Calculated properties

According to HSE06 hybrid DFT, Mg6 Ni1 Pd4 Pt1 (I4/mmm, #139) has a volume of 15.4 Å³ per atom.
At the HSE06 hybrid DFT level, Al4 As1 P3 (Pmm2, #25) shows a calculated band gap of 2.04 eV.
According to HSE06 hybrid DFT, Be2 Se3 Te1 Zn2 (C2, #5) has a formation energy of -0.79 eV per atom.
At the SG4 level, Cu1 Ni2 Zn5 (I4/mmm, #139) shows a calculated band gap of 0.00 eV.
According to HSE12, PbGa2S2Se2 (Cccm) has a bulk modulus of 39 GPa.
According to rVV10, La4Sb2S3 (P-3m1) (remark: without LO-TO splitting) has a highest zone-center phonon of 222 cm⁻¹.
At the r2SCAN meta-GGA level, Ba2AuAl7 (P-4m2) shows a density of states within about 0.2 eV of the Fermi level of 0.348 states/eV per atom.
At the OFR2 level, Mg2InN (R-3m) shows a formation energy of -0.55 eV per atom.
According to DFT (PBEsol), F10 Hg1 In2 Mg1 (P-1, #2) has a calculated band gap of 2.47 eV.
According to rVV10, TCNE (C6N4) (P21/c, #14) (at 0.5 GPa) (remark: without LO-TO splitting) has a highest zone-center phonon of 2256 cm⁻¹.
At the HSE06 hybrid DFT level, Al3 In1 N2 P2 (P3m1, #156) (remark: without LO-TO splitting) shows a highest zone-center phonon of 720 cm⁻¹.
At the HSE06 hybrid DFT level, Cs1 I6 In2 Rb1 (Cm, #8) shows a calculated smallest direct gap of 3.113 eV.